DFT results

At the PET-MAD-S 1.6 (machine-learned potential) level, Hf₂NZr (space group Pnna, no. 52) shows a lowest zone-center optical phonon frequency (negative if imaginary) of 61.55 cm^-1.
Experiment gives Pd1.5Te2 (alloy) a band gap of 0 eV (a metal, no gap). At the HISS level, Pd₃Te₄ (space group C2/m, no. 12) shows a computed VBM–CBM gap of 0.00 eV.
According to PET-OMat-S (machine-learned potential), AlGaIn6N6As2 (space group Cm) (remark: doubtful: it includes the strain energy of another functional's geometry) has a mixing enthalpy with respect to Pm AlIn₃N₃As and Pm GaIn₃N₃As of -0.127 meV/atom.
According to HSE06, Ta incorporated on the Co sublattice in Co₃Si (space group P6₃/mmc, no. 194) (site fraction 1/18) has a substitution energy of -0.81 eV.
According to HSE06, Te incorporated on the Sb sublattice (site 2 of 2) in Al₂PSb (space group R3m, no. 160) (site fraction 1/8) has a computed widest DOS gap near the Fermi level EF of 0.973 eV and a computed energy gap between occupied and unoccupied states of 0.000 eV.
At the HSE06 level, Al₃MoSc₄ (space group Fmmm, no. 69) shows a computed VBM–CBM gap of 0.00 eV.
At the r²SCAN+SOC level, a neutral Gd monovacancy in B₂GdRu₃ (space group P6/mmm, no. 191) (36-atom supercell) shows a density of electronic states g(E) within roughly 0.4 eV on either side of the Fermi level of 0.670 states/eV per atom, a cell spin magnetic moment of 28.66 Bohr magnetons, a largest on-site spin moment of 6.848 Bohr magnetons and a largest absolute orbital contribution to an atom's magnetic moment of 0.033 Bohr magnetons.
According to r2SCAN, AsH₂Rb₄SbSn₂ (space group Pm, no. 6) has a me* of 0.21 m_e.
At the PBEsol level, Sn incorporated on the In sublattice (site 1 of 3) in Ga₃In₃P₂Sb₄ (space group Cm, no. 8) (site fraction 1/9) shows a substitution energy of 0.21 eV.
At the PBEsol level, the (010) surface of ZrTiO4 (space group P2/c) (5.1 Å film) shows a surface energy per unit area of 0.59 J m-2.
At the PET-OMat-S (machine-learned potential) level, Ta incorporated on the Sc sublattice in Ga₈RhSc₂ (space group Cmmm, no. 65) (site fraction 1/6) shows a substitution energy of 1.80 eV.
According to HSE12s, a neutral Ti-on-Cu antisite defect (next to 4 Co, 4 Cu and 6 Ti) in CoCu₃Ti₄ (space group I4mm, no. 107) (32-atom supercell) has a density of electronic states g(E) within roughly 0.4 eV on either side of the Fermi level of 0.615 states/eV per atom.